Simulation summary

Si(110)-H surface with 9.6 nm⁻² of additional adsorbed H on top of one H per top Si atom, 1.25 nm² surface cell by r2SCAN+rVV10 (remark: a rebuilt layer, which a real surface needn't reach; this method missed its lab check on level shifts) => modification-induced vacuum level shift, measured against the potential deep inside the slab 0.06 eV
rearranged bare monoclinic HfO₂(001) after replacement of 8.5 O/nm² with 2 F each, 1.05 nm² surface cell by HSE06//r2SCAN+rVV10 (remark: a rebuilt layer, which a real surface needn't reach) => modification-induced vacuum level shift, measured against the potential deep inside the slab 1.39 eV
AlN(10-10), with one NH2 on each top Al and one H on each top N, after adsorbing 4.3 HCl per nm², 0.93 nm² surface cell by HSE06//r2SCAN+rVV10 => modification-induced vacuum level shift, measured against the potential deep inside the slab 3.06 eV
HF-treated bixbyite In₂O₃(111) (bare before treatment, 10.1 HF/nm² adsorbed), 1.78 nm² surface cell by HSE06//r2SCAN+rVV10 (remark: a rebuilt layer, which a real surface needn't reach) => modification-induced vacuum level shift, measured against the potential deep inside the slab 0.63 eV